DFT results

compound, case, method, mean polar displacement of the anions from their fluorite sites [Å]
"Pca2₁ Hf₀.₅Zr₀.₅O₂ with 12.5% Ga on cation sites, compensated by vacancies on 3.12% of O sites", "(001) film at 0% biaxial strain, one quasi-random Hf14Zr14Ga4O62 cell", r2SCAN+rVV10, 0.194
"Pca2₁ ZrO₂ with 6.25% Ga on cation sites, compensated by vacancies on 1.56% of O sites", "(111) film at 0% biaxial strain, one quasi-random Zr30Ga2O63 cell", r2SCAN+rVV10, 0.239